formula & space group & method & ΔH_f [eV per atom] \\
\hline
Tb2MgNi9Zn3B3 & P6/mmm, no. 191 & r2SCAN & -0.5 \\
PdGa5Al3O14 & P1 & r2SCAN & -2.2 \\